Within PBE+D3(BJ), an isolated sheet of WCu2S2Se2 (Cmm2) (1L) is found to have a formation energy per atom of -0.2 eV per atom. CdInGaSe4 (cadmium indium gallium selenide) (I-4) was studied in PBE, where its formation energy per atom equals -0.6 eV per atom. Within PBEsol, Ga2In3P3As2 (Cm) is found to have a formation energy per atom of -0.3 eV per atom. A sheet of AlNbN2Br2 (Pm) (1 layer) was studied in WC (remark: doubtful: it includes the strain energy of another functional's geometry), where its formation energy per atom equals -0.9 eV per atom. HfGeSi2O8 (I-4m2) was studied in r²SCAN, where its formation energy per atom equals -2.8 eV per atom. Within PBEsol, ZrWN2 (zirconium tungsten nitride) (P-6m2) is found to have a formation energy per atom of -0.9 eV per atom. Within r²SCAN, WMoTe4 (tungsten molybdenum telluride) (Pmmn) (remark: doubtful: it includes the strain energy of another functional's geometry) is found to have a formation energy per atom of -0.2 eV per atom. the Th-Al compound Th2Al (I4/mcm) was studied in PET-MAD-S 1.6 (machine-learned potential), where its formation energy per atom equals -0.3 eV per atom. ZrHfSiGe (Pmn2_1) was studied in PBE (remark: doubtful: it includes the strain energy of another functional's geometry), where its formation energy per atom equals -0.8 eV per atom. An isolated sheet of ZrSe3 (zirconium selenide) was studied in WC, where its formation energy per atom equals -1.1 eV per atom. Within PBEsol, Co2SbAsS2 (P21) is found to have a formation energy per atom of -0.5 eV per atom. Within PBE, ZrTi3O8 (zirconium titanium oxide) (C222) is found to have a formation energy per atom of -3.1 eV per atom. Within PBE, In4As3N (Pm-3m) (remark: doubtful: it includes the strain energy of another functional's geometry) is found to have a formation energy per atom of 0.3 eV per atom. Within rSCAN, Hf3TiMo2N6 (hafnium titanium molybdenum nitride) (P-62m) (remark: doubtful: it includes the strain energy of another functional's geometry) is found to have a formation energy per atom of -1.4 eV per atom. GeHfO4 (P6_3mc) was studied in WC (remark: doubtful: it includes the strain energy of another functional's geometry), where its formation energy per atom equals -2.5 eV per atom. Experimentally, InSe (phase not stated) has a formation enthalpy of -120 kJ/mol. Within LDA, ε-InSe (remark: doubtful: it includes the strain energy of another functional's geometry) is found to have a formation energy per atom of -0.5 eV per atom. In experiments on YAlO3 (perovskite, Pnma), the formation enthalpy is -1813.4 kJ/mol (298 K). Within RPBE, YAlO3 (yttrium aluminum oxide) (R32) (remark: doubtful: it includes the strain energy of another functional's geometry) is found to have a formation energy per atom of -2.9 eV per atom. PtNiSi2 (platinum nickel silicide) (Pmn2_1) was studied in RPBE (remark: doubtful: it includes the strain energy of another functional's geometry), where its formation energy per atom equals -0.5 eV per atom. Within SevenNet-l3i5 (machine-learned potential), V2RuFe (P4/mmm) is found to have a formation energy per atom of -0.2 eV per atom. Within r2SCAN+rVV10, ReMoTa2S4Te4 (Pm) (remark: doubtful: it includes the strain energy of another functional's geometry) is found to have a formation energy per atom of -0.7 eV per atom. InGaAl2Se6 (indium gallium aluminum selenide) (P1) was studied in RPBE+D3, where its formation energy per atom equals -0.7 eV per atom. the Mn-Fe-Ni-Pt compound MnFeNi2Pt4 (I4/mmm) was studied in PBEsol, where its formation energy per atom equals -0.2 eV per atom. Pb3Si2C3 (P3m1) was studied in PET-MAD-S 1.6 (machine-learned potential) (remark: doubtful: it includes the strain energy of another functional's geometry), where its formation energy per atom equals 0.6 eV per atom. Within LDA, Ga4InAlSe3S3 (Cm) is found to have a formation energy per atom of -0.7 eV per atom.